DFT results

RbTlIn2Cl4 (P2/m) | PBEsol (remark: doubtful) | harmonic average of the effective mass of holes over crystal directions: 0.381 mₑ
ordered PbS0.25Se0.75 (C2/m) | r²SCAN-L (remark: doubtful) | harmonic average of the effective mass of holes over crystal directions: 0.159 mₑ
SnSSe (C2/c), sheet, 2-layer | r²SCAN+D3(BJ) | harmonic average of the effective mass of holes over crystal directions: 0.503 mₑ
Li4SnPbS4Se2 (Cm) | TM | harmonic average of the effective mass of holes over crystal directions: 0.867 mₑ
RbMgP (P4/nmm) | TASK | harmonic average of the effective mass of holes over crystal directions: 0.859 mₑ
WMoSSe3 (P21/m) | GLLB-SC | harmonic average of the effective mass of holes over crystal directions: 0.926 mₑ
Sr2Ca2SnPb3Te8 (C2/m) | r2SCAN | harmonic average of the effective mass of holes over crystal directions: 0.319 mₑ | alloy formation enthalpy from the P2/m parent compounds SrCaSn2Te4 and SrCaPb2Te4: -0.922 meV/atom
Ba2Sr2PbGeS8 (Pm) | PBEsol (remark: doubtful) | harmonic average of the effective mass of holes over crystal directions: 0.423 mₑ
NaLi3N12 (C2/m) | HSE06 | harmonic average of the effective mass of holes over crystal directions: 1.858 mₑ
LiSr4Nb3O12 (Im-3m) | PBEsol (remark: doubtful) | harmonic average of the effective mass of holes over crystal directions: 1.257 mₑ
Hg2Mg2Zn2SSe5 (Cm) | r2SCAN | harmonic average of the effective mass of holes over crystal directions: 0.350 mₑ | alloy formation enthalpy from the Cm parent compounds Hg2Zn4SSe5 and Hg2Mg4SSe5: 6.286 meV/atom
bismuth selenoiodide (P21/m) | r²SCAN+D3(BJ) | harmonic average of the effective mass of holes over crystal directions: 2.362 mₑ
Cs2Y2S3Te (P3m1) | PBEsol | harmonic average of the effective mass of holes over crystal directions: 0.439 mₑ | isotropic shear modulus μ (Hill approximation): 24.10 GPa | Hill Young's modulus E_H: 60.45 GPa | second-order elastic constant C11: 71.28 GPa | second-order elastic constant C12: 24.82 GPa
In3GaAl3N7 (Cm) | PBEsol | harmonic average of the effective mass of holes over crystal directions: 0.867 mₑ | alloy formation enthalpy from the Imm2 parent compounds In4Al3N7 and Ga4Al3N7: 16.75 meV/atom
ZrTeS4 (C2/m), sheet, 3-layer | LDA | harmonic average of the effective mass of holes over crystal directions: 0.201 mₑ
Cs2ZrCl4Br2 (C2/m) | r²SCAN+SOC | harmonic average of the effective mass of holes over crystal directions: 3.106 mₑ
β-tridymite silica (P63/mmc) | MS2 (remark: doubtful) | harmonic average of the effective mass of holes over crystal directions: 1.475 mₑ
ordered In0.25Al0.75Sb (P1) | PBEsol | harmonic average of the effective mass of holes over crystal directions: 0.142 mₑ
Cs2CuNbS4 (Fddd) | r2SCAN | harmonic average of the effective mass of holes over crystal directions: 2.459 mₑ
Zn5Cd3Hg2Se2Te8 (Pm) | r2SCAN | harmonic average of the effective mass of holes over crystal directions: 0.187 mₑ
ThSe2Cl2 (C2/m) | HSE06+D3(BJ) (remark: doubtful) | harmonic average of the effective mass of holes over crystal directions: 1.115 mₑ
Bi4Se3O4 (Amm2) | PBEsol (remark: doubtful) | harmonic average of the effective mass of holes over crystal directions: 0.414 mₑ
MgCd2Hf3N6 (P31m) | r2SCAN | harmonic average of the effective mass of holes over crystal directions: 0.456 mₑ | alloy formation enthalpy from the P3m1 parent compounds MgHfN2 and CdHfN2: 1.566 meV/atom
HfZrMo4O16 (Pm) | r2SCAN | harmonic average of the effective mass of holes over crystal directions: 2.818 mₑ | alloy formation enthalpy from the Pmn21 parent compounds ZrMo2O8 and HfMo2O8: 0.084 meV/atom
Cs2LiCrBr6 (P-3m1) | r2SCAN | harmonic average of the effective mass of holes over crystal directions: 1.485 mₑ | highest spin magnetic moment among all atomic sites: 3.034 μ_B
ordered CdAs0.75P1.25 (P1) | PBEsol | harmonic average of the effective mass of holes over crystal directions: 0.590 mₑ | alloy formation enthalpy from the Pna21 parent compounds CdP2 and CdAs2: 20.65 meV/atom
MgHgZnCdS4 (Pm) | r2SCAN | harmonic average of the effective mass of holes over crystal directions: 0.467 mₑ | alloy formation enthalpy from the R3m parent compounds MgHgZn2S4 and MgHgCd2S4: -1.552 meV/atom
Cu2TeSe3 (Cc) | r²SCAN+SOC | harmonic average of the effective mass of holes over crystal directions: 0.648 mₑ
FrLi2AgS2 (C2/m) | WC | harmonic average of the effective mass of holes over crystal directions: 1.872 mₑ
Hf2ZrSn2S10 (Cm) | r²SCAN+rVV10 | harmonic average of the effective mass of holes over crystal directions: 0.826 mₑ
AlGaGeO5 (Cmc21) | PBEsol (remark: doubtful) | harmonic average of the effective mass of holes over crystal directions: 1.924 mₑ
GaSe2 (P-1), sheet, 2-layer | rVV10 | harmonic average of the effective mass of holes over crystal directions: 1.830 mₑ